DFT results

InAlAs (In fraction 0.75)/AlAsSb (Sb fraction 0.8125) heterojunction on In0.75Al0.25As(001) | HSE06 + spin-orbit coupling | electron barrier from the first layer into the second: 0.855 eV | hole barrier from the first layer into the second: -0.342 eV | theoretical first layer's gap: 0.851 eV | theoretical second layer's gap: 1.36 eV
InAs/Al0.875Ga0.125As0.3125Sb0.6875 heterojunction on GaSb(001) | HSE06 + spin-orbit coupling | electron barrier from the first layer into the second: 1.21 eV | hole barrier from the first layer into the second: -0.151 eV | theoretical first layer's gap: 0.263 eV | theoretical second layer's gap: 1.32 eV
In0.4375Ga0.5625As/Al0.125Ga0.875As0.625Sb0.375 on InP(001) | HSE06 + spin-orbit coupling | electron barrier from the first layer into the second: 0.450 eV | hole barrier from the first layer into the second: -0.269 eV | theoretical first layer's gap: 0.627 eV | theoretical second layer's gap: 0.809 eV
In0.5Al0.1875Ga0.3125As/InAsP (P fraction 0.375) heterojunction on InP(001) | HSE06 + spin-orbit coupling | electron barrier from the first layer into the second: -0.187 eV | hole barrier from the first layer into the second: -0.0467 eV | theoretical first layer's gap: 0.931 eV | theoretical second layer's gap: 0.697 eV